LDA+U gives a sheet of BrClNi (R3m) (2 layers) a net magnetic moment μ of 0.67 μB/atom.